Compound; Symmetry; Case; Method; Distance from Ga to its nearest atom (in the bulk, charge -1) [Å]; Löwdin charge of Ga (in the bulk, charge -1) [e]; Hirshfeld moment of Ga (in the bulk, charge -1) [μB]
BP; F4̄3m; gallium on the phosphorus sublattice at the P-core 30° Shockley partial dislocation, Burgers vector 1/6⟨112⟩, line along ⟨110⟩, glide plane (111), core structure: glide set, with its core atoms paired along the line, one defect per 12.8 Å of line; r²SCAN; 2.05; 0.27; 0.16